* Ag1 Ca1 Cu1 Si2 [F222]: r²SCAN volume 18 Å³/atom
* Br6 La1 Rb1 Sn1 [P312]: HSE06 computed smallest direct gap 4.274 eV